a single gas-phase pair of neutral P and Ta atoms (best candidate found for the electronic ground state) was studied in scalar-relativistic r²SCAN, where its energy spacing of the two most stable electronic configurations identified at an interatomic distance of 0.25 Å equals 0.48 eV, its energy spacing of the two most stable electronic configurations identified at an interatomic distance of 0.9 Å equals 0.32 eV, its energy spacing of the two most stable electronic configurations identified at an interatomic distance of 1 Å equals 0.89 eV, its energy spacing of the two most stable electronic configurations identified at an interatomic distance of 1.1 Å equals 0.11 eV, its energy spacing of the two most stable electronic configurations identified at an interatomic distance of 1.2 Å equals 0.09 eV and its energy spacing of the two most stable electronic configurations identified at an interatomic distance of 1.3 Å equals 0.29 eV.
the gas-phase dissociative electron attachment e⁻ + CF3CH2 → CH2=CF2 + F⁻ (parent molecule: 2,2,2-trifluoroethyl radical) was studied in PBE0-D3(BJ)//ωB97X-D3(BJ) (remark: not checked against measurements), where its thermochemical threshold Eth(0 K) equals -0.53 eV.
Within RPBE//r²SCAN+rVV10, the etch step *RuO2 + *Cl → RuO2Cl(g) (the Ru is an adatom, and takes Cl from the terrace) on Ru(0001) with 6.0 Cl per nm² on its terrace (1.01 nm² cell) (remark: not checked against measurements) is found to have a reaction energy with the adsorbed products as the final state of 0.39 eV and a reaction energy to the adsorbed product in its most stable configuration found of -0.02 eV.
Within scalar-relativistic r²SCAN, a single gas-phase pair of neutral Ti and Bi atoms (spin-polarized (unrestricted), lowest state found) is found to have a difference between the numbers of majority- and minority-spin electrons at 1.3 Å of 3, a difference between the numbers of majority- and minority-spin electrons at 1.4 Å of 3, a difference between the numbers of majority- and minority-spin electrons at 1.5 Å of 3, a difference between the numbers of majority- and minority-spin electrons at 1.6 Å of 3, a difference between the numbers of majority- and minority-spin electrons at 1.8 Å of 3 and a difference between the numbers of majority- and minority-spin electrons at 2 Å of 3.
The reaction Si-O + H2O → Si-OH + H-O of one molecule with one Si-O bond in amorphous SiO2 (low density) (molecule alongside, prior to cleavage of one 1.63 Å bond chosen for its low-lying saddle point, between the attacked Si (bonded to 4 O) and the leaving O (bonded to 2 Si, angle at O 125°)) was studied in r²SCAN+rVV10 (remark: the glass is a bond-switching model), where its atoms-in-molecules (AIM) charge on the Si undergoing attack equals 3.26 e, its net atomic charge of the leaving O from Bader analysis equals -1.63 e, its Bader charge on the O atom of the molecule equals -1.28 e and its Bader charge on the transferred H atom equals 0.64 e.
Within RPBE//rev-vdW-DF2, Al(CH3)3 adsorbed on Al-terminated θ-CuAl2(001) precovered with 1.6 hfac per nm² (1.83 nm² cell, hfac: hexafluoroacetylacetonate) (remark: the same calculation in rev-vdW-DF2 missed its lab check on clean surfaces; the surface itself rearranges; the clean surface's cell may differ in width) is found to have a shift in adsorption energy vs. the clean surface (positive if weaker) of 0.19 eV.
Within harmonic transition-state theory on RPBE//rev-vdW-DF2, the reaction Rh(acac)(cod)* → Rh(acac)* + cod* on Rh(211) precovered with 11.2 H per nm² (1.78 nm² cell, acac: acetylacetonate, cod: 1,5-cyclooctadiene) (remark: a lower path may have been missed; only an estimate, as no saddle converged; may be too fast, as any rise to the separated fragments isn't counted) is found to have a common logarithm of the reaction probability per surface collision from the gas phase at 300 °C, layer blocking not included of -23.7.
An O atom (bonded to 2 In and 2 Ga at 1.86 to 2.29 Å) in amorphous mixed oxide of indium, gallium and zinc in the atomic proportions 4:1:1 (no defects, quench #1) was studied in HSE06 on r²SCAN geometries (remark: such values missed their lab check; a learned potential made the glass), where its ¹⁷O quadrupole coupling constant (C_Q) equals -2.50 MHz.
Within scalar-relativistic r²SCAN, a single gas-phase pair of neutral Ne and Cu atoms (lowest electronic state obtained, classical binary collision, repulsive part of the potential only, neon on copper at rest, incident energy in the lab frame) (remark: not checked against measurements) is found to have an elastic stopping cross section at 132 eV of 124 eV Å², an elastic stopping cross section at 395 eV of 213 eV Å², an elastic stopping cross section at 1318 eV of 336 eV Å² and an elastic stopping cross section at 3953 eV of 466 eV Å².
Within one-shot HSE06 on r²SCAN+rVV10 orbitals and geometries, a free-standing (101) film of 6 cation layers cut from tetragonal (P42/nmc) HfO2 (indexed on a 3.6 × 3.6 × 5.2 Å cell, bare, doped with 2 La for Hf and 1 O vacancy per 45 Å² cell, dopants in the outermost cation layer) (remark: not checked against measurements; the doped film is only metastable; the k-mesh can miss a band edge) is found to have an ionization energy (IE) on the side nearer the dopant atoms of 7.39 eV, a far-side ionization potential (IP) of 7.91 eV, an EEA at the dopant-side face of 1.62 eV, an E_vac − E_CBM at the far surface of 2.14 eV and a computed Eg (counting any surface states) of 5.77 eV.
Within r²SCAN+rVV10, a 2-atom Ir cluster on Cu(100) (unreacted with the surface) (remark: this method missed its lab check) is found to have an energy of the heaped or upright form less the flat-lying form of 2.45 eV.
Ni(CH3N(CH2)CH2CH(CH3)O)(dmap) adsorbed on Ni-terminated δ-Ni2Si(100) (axes b < a < c) (dmap: 1-dimethylamino-2-propoxide) was studied in rev-vdW-DF2, where its shortest Ni-Ni bond length at the adsorbate/surface interface equals 2.36 angstrom, its minimum bond length from adsorbed-species nickel to surface silicon equals 2.41 angstrom, its minimum bond length from adsorbed-species carbon to surface nickel equals 2.00 angstrom, its minimum bond length from adsorbed-species oxygen to surface silicon equals 1.77 angstrom, its minimum bond length from adsorbed-species oxygen to surface nickel equals 2.08 angstrom and its minimum bond length from adsorbed-species nitrogen to surface nickel equals 2.06 angstrom.
Within a mean-field microkinetic model on rev-vdW-DF2 (worse than guessing on published processes), thermal ALD of iridium films on Ir(111) from IrF6, with SiH(CH3)3 as the second reactant (doses: 10 Pa for 2 s then 100 Pa for 10 s, with 5 s purges) (remark: this model missed its lab check; no growth of Ir, with solid C favoured; that may be false, as this functional puts deposition too far uphill) is found to have a net Ir GPC at 100 °C of 0.00 atoms/nm², a net Ir GPC at 200 °C of 0.00 atoms/nm², a net Ir GPC at 300 °C of 0.00 atoms/nm² and a net Ir GPC at 400 °C of 0.00 atoms/nm².
A Zn atom (bonded to 4 O; 3.44 Å from the defect) at an O vacancy (charge 0; the missing O was bonded to 3 In; nearest metals In at 1.7 Å, In at 1.9 Å, In at 2.0 Å, Zn at 3.1 Å and Zn at 3.4 Å) in reduced-density amorphous InGaZnO4 (ρ = 4.75 g cm⁻³) was studied in LAK on r²SCAN geometries (remark: such values missed their lab check; a learned potential made the glass), where its nuclear quadrupole coupling constant C_Q of ⁶⁷Zn equals -5.3 MHz.
L12 LuGa3 was studied in HSE06 (remark: not checked against measurements), where its ballistic conductance per unit area across the (001) plane equals 0.822 ×10¹⁵ S/m², its ballistic conductance per unit area across the (110) plane equals 0.823 ×10¹⁵ S/m², its ballistic conductance per unit area across the (111) plane equals 0.808 ×10¹⁵ S/m² and its mean ballistic G/A, averaged over all planes equals 0.823 ×10¹⁵ S/m².
Within LAK + Boltzmann transport with a constant mean free path, orthorhombic Lu3Pd2Ga9 (Immm) (r2SCAN-relaxed structure, a < b < c) (remark: the same calculation in r2SCAN missed its lab check; a component's sign depends on the scattering that is assumed) is found to have an ordinary RH at 295 K (H ∥ a, low-field limit, negative if electron-like) of 6.72 ×10⁻¹⁰ m³/C, a low-field ordinary Hall constant at 295 K for a field applied along the b direction (positive if hole-like) of -3.68 ×10⁻¹⁰ m³/C, an initial slope dρ_H/dB of the ordinary Hall resistivity at 295 K for B ∥ c (negative if electron-like) of -0.394 ×10⁻¹⁰ m³/C and an ordinary Hall coefficient R0 in the weak-field limit at 295 K, averaged over directions (negative for electron-like carriers) of 0.881 ×10⁻¹⁰ m³/C.